DFT results

r²SCAN predicts that Zr2WRu3Si3 [Amm2] has a N(E) within ~0.2 eV of E_F of 0.541 states/eV per atom.
HSE06 gives Ga2In2AsSb3 [R-3m] (remark: doubtful) a N(E) within ~0.2 eV of E_F of 0.427 states/eV per atom.
PBEsol predicts that Al4IrRh3 [P4/mmm] has a N(E) within ~0.2 eV of E_F of 0.294 states/eV per atom.
HSE06 predicts that YAl [Cmcm] (remark: doubtful: it relaxed to a cell whose proportions differ from the given one's by over 8%) has a N(E) within ~0.2 eV of E_F of 0.773 states/eV per atom, an avg. Fermi velocity v_F of 3.848 10⁵ m/s, a Voigt–Reuss–Hill shear modulus of 23.39 GPa, an aggregate Young's modulus Y (VRH) of 58.40 GPa, a Poisson's ratio (Voigt–Reuss–Hill average) of 0.249 and an aggregate compressional wave velocity V_P of 4.258 km s⁻¹.
r²SCAN predicts that U [Im-3m] has a N(E) within ~0.2 eV of E_F of 3.088 states/eV per atom and an avg. Fermi velocity v_F of 3.684 10⁵ m/s.
HSE06 gives SbBSe [R-3m] a N(E) within ~0.2 eV of E_F of 0.101 states/eV per atom.
LDA predicts that Ti2Ta [Cmmm] has a N(E) within ~0.2 eV of E_F of 2.064 states/eV per atom.
vdW-DF3-opt1 gives BiBa3O [Pm-3m] (under biaxial strain of -1% in the (111) plane) a N(E) within ~0.2 eV of E_F of 0.516 states/eV per atom, an energy difference ΔE with respect to the unstrained lattice of 1.698 meV per atom and a mean in-plane normal stress in the tension-positive convention of -0.822 GPa.
optPBE-vdW gives Pd2Rh2Co [I4/mmm] a N(E) within ~0.2 eV of E_F of 1.733 states/eV per atom, a spin polarization near E_F of 8.30 % and a largest single-site spin moment (m_max) of 1.792 μ_B.
PBEsol predicts that Hf4MnFe3 [P4/mmm] (at 4 GPa) has a N(E) within ~0.2 eV of E_F of 0.602 states/eV per atom and a largest single-site spin moment (m_max) of 0.000 μ_B.
LDA+SOC predicts that ZnPt6Mn [P4/mmm] has a N(E) within ~0.2 eV of E_F of 0.857 states/eV per atom, a largest single-site spin moment (m_max) of 3.457 μ_B and a max. abs. orbital moment on a single atom of 0.032 μ_B.
WC gives MoNb2Hf [Immm] (in the TiNb2Mo lattice) a N(E) within ~0.2 eV of E_F of 1.082 states/eV per atom and an avg. Fermi velocity v_F of 4.308 10⁵ m/s.